adsorbate-free amorphous HfO₂, ligand transfer O* + NbCl5 → O-NbCl4* + Cl*, which hands Cl to a top Hf atom (originally bonded to 5 O), 1.19 nm² cell; r2SCAN+rVV10 (remark: one patch of a glass that a learned potential made); zero-point correction to the adsorption energy before reaction: 0.04 eV; reaction ZPE change, ΔZPE_rxn (product minus separated reactants): 0.03 eV
bixbyite diindium trioxide, H in an interstitial position, charge +1, no free-carrier scattering, 1e20 defects/cm³; HSE06 (partly with r2SCAN force constants) + T-matrix and Boltzmann transport (remark: the same calculation in r2SCAN missed its lab check on dopants that give free carriers; the defect's scattering is probably a little low); LTC at 300 K with the defect modelled as massless and altering only the interatomic force constants: 12.2 W/(m K)